ωB97X-D3(BJ) gives the entrance-channel complex of the gas-phase MoOCl<sub>3</sub> + Al(C<sub>2</sub>H<sub>5</sub>)<sub>3</sub> → MoO(C<sub>2</sub>H<sub>5</sub>)Cl<sub>2</sub> + Al(C<sub>2</sub>H<sub>5</sub>)<sub>2</sub>Cl exchange reaction (doublet spin state) an Al–Cl distance (bond formed in the reaction) of 4.59 Å and a bond order (Mayer) of the Al–Cl bond formed on going from reactants to products of 0.00.

ωB97X-D3(BJ) predicts that the activated complex through which SiHCl<sub>2</sub>CH<sub>3</sub> and Al(CH<sub>3</sub>)<sub>3</sub> exchange ligands in the gas phase to form SiHCl(CH<sub>3</sub>)<sub>2</sub> and Al(CH<sub>3</sub>)<sub>2</sub>Cl (via the spin-singlet route) has a r_Al–Cl (forming bond) of 2.26 Å and a Mayer's bond order for the nascent aluminum-chlorine bond of 0.64.

ωB97X-D3(BJ) gives the product complex for the gas-phase ligand-exchange reaction RuCl4 + Al(C2H5)3 → Ru(C2H5)Cl3 + Al(C2H5)2Cl (multiplicity: singlet) an Al–Cl distance (bond formed in the reaction) of 2.25 Å and a bond order (Mayer) of the Al–Cl bond formed on going from reactants to products of 0.66.